Calculated properties

Within r2SCAN meta-GGA, RbMoO₃(IO₃) (rubidium molybdenyl iodate) (No. 33) is found to have a principal EFG component V_zz at the Rb site of 2.33 ×10²¹ V/m², a η_Q(Rb) of 0.75, an unsigned quadrupole coupling constant (QCC) of Rb of 7.51 MHz, a max. NQR freq. (Rb) of 4.09 MHz, a principal EFG component V_zz at the Mo site of 7.95 ×10²¹ V/m² and a η_Q(Mo) of 0.36.